According to MS-PBEl, Sc$_4$InAl [Amm2] has a DOS within ~0.4 eV of E$_F$ of 1.101 states/eV per atom. According to DFT (PBEsol), HfVO$_4$ [I4$_1$md] has a DOS within ~0.4 eV of E$_F$ of 0.355 states/eV per atom, a spin polarization P close to the Fermi level of 93.58 %, a modulus of rigidity (Hill average) of 99.85 GPa, a Young's modulus (Voigt–Reuss–Hill average) of 260.8 GPa, a max. Γ phonon freq. (computed cell) of 795.0 cm-1 and a largest single-site spin moment (m$_{max}$) of 0.847 Bohr magnetons. According to DFT (PBEsol), Ca2IrAgN [P4/mmm] has a DOS within ~0.4 eV of E$_F$ of 0.382 states/eV per atom and a max. Γ phonon freq. (computed cell) of 929.7 cm-1. At the WC level, In$_4$PTe$_3$ [Pm$\bar{3}$m] shows a DOS within ~0.4 eV of E$_F$ of 0.338 states/eV per atom. At the HSE06 hybrid DFT level, Ir$_2$Ni$_4$In$_2$BC [I4/mmm] shows a DOS within ~0.4 eV of E$_F$ of 0.347 states/eV per atom, a max. Γ phonon freq. (computed cell) of 885.4 cm-1 and an energy relative to the composition-weighted average of IrNi$_2$InB and IrNi$_2$InC in their P4/mmm forms of 6.018 meV/atom. At the HSEsol level, Hf$_8$Fe$_3$Ni [P422] shows a DOS within ~0.4 eV of E$_F$ of 0.576 states/eV per atom. At the rVV10 level, Nb$_2$Se$_3$Te [P$\bar{6}$m2] shows a DOS within ~0.4 eV of E$_F$ of 0.825 states/eV per atom, a modulus of rigidity (Hill average) of 13.31 GPa, a Young's modulus (Voigt–Reuss–Hill average) of 36.04 GPa, a c$_{11}$ of 91.38 GPa, a c$_{12}$ of 41.37 GPa and a c$_{13}$ of 21.06 GPa. According to vdW-DF-C09, Mo$_3$Mn$_3$Ir$_3$Si$_2$Ge [Imm2] has a DOS within ~0.4 eV of E$_F$ of 0.400 states/eV per atom, a spin polarization P close to the Fermi level of 30.74 % and a largest single-site spin moment (m$_{max}$) of 2.518 Bohr magnetons. According to DFT-LDA, PbCdSn$_2$TeSe$_3$ [Pmmm] has a DOS within ~0.4 eV of E$_F$ of 0.119 states/eV per atom, a max. Γ phonon freq. (computed cell) of 138.5 cm-1 and an energy relative to the composition-weighted average of PbCdSn$_2$Se$_4$ and PbCdSn$_2$Te$_4$ in their Pmmm forms of 13.05 meV/atom. At the M11-L level, AlB$_2$ [P6/mmm] shows a DOS within ~0.4 eV of E$_F$ of 0.120 states/eV per atom. At the rev-vdW-DF2 level, La6Zn4AlIn [I4/mmm] shows a DOS within ~0.4 eV of E$_F$ of 0.960 states/eV per atom. According to HSE06 hybrid DFT, SrAu$_2$Al$_3$ [P6/mmm] has a DOS within ~0.4 eV of E$_F$ of 0.282 states/eV per atom and a max. Γ phonon freq. (computed cell) of 358.4 cm-1. According to r²SCAN+rVV10, ZrClBr$_2$ [Ama2] has a DOS within ~0.4 eV of E$_F$ of 0.560 states/eV per atom. According to LDA+U, CaMo$_2$O$_5$ [P2$_1$/m] has a DOS within ~0.4 eV of E$_F$ of 0.409 states/eV per atom. At the optB88-vdW level, Ti$_3$C$_2$Ge MAX phase (+1.6% (0001) biaxial strain) shows a DOS within ~0.4 eV of E$_F$ of 0.344 states/eV per atom. At the optB88-vdW level, NbSnS$_4$ [P2/m] shows a DOS within ~0.4 eV of E$_F$ of 0.360 states/eV per atom and a max. Γ phonon freq. (computed cell) of 327.2 cm-1.